monoclinic ZrO2 [P21/c, no. 14], Ge on the Zr site complexed with Mg on the Zr site, charge -1, spin 1/2, about C1 symmetry, nucleus: Zr with 7 O at 2.01 to 2.33 Å, 2.16 Å from the atom with the most spin by PBEsol on HSE06 geometries (remark: this charge is never the stable one; the isotropic part is numerically unsure by about 3 MHz; the isotropic part lacks core polarization) => ⁹¹Zr Fermi contact term A_iso 9.65 MHz
HfZrO4 (hafnium zirconium oxide) [Pc, no. 7], La on the Hf site complexed with Ti on the Hf site, polar orthorhombic phase, Hf and Zr in alternate (001) planes, charge 0, spin 1/2, about C1 symmetry, nucleus: Zr with 7 O at 2.03 to 2.29 Å, 2.26 Å from the atom with the most spin by PBEsol on HSE06 geometries (remark: hardly checked against measurements for such a metal; a lower, rearranged state exists; the isotropic part is numerically unsure by about 3 MHz; the isotropic part lacks core polarization) => ⁹¹Zr Fermi contact term A_iso 5.46 MHz
monoclinic HfO2, Lu on the Hf site complexed with Zr on the Hf site, charge +1, spin 1, about C1 symmetry, nucleus: Zr with 7 O at 2.07 to 2.18 Å, part of the defect, 3.69 Å from the atom with the most spin by PBEsol on HSE06 geometries (remark: the isotropic part is numerically unsure by about 3 MHz; the isotropic part lacks core polarization) => ⁹¹Zr Fermi contact term A_iso 4.72 MHz